Computed values

[DFT-HSE06] Al3Ga2LiO8 (P4332): computed E_g (direct) = 5.94 eV, computed electronic band gap E_g with SOC included = 5.91 eV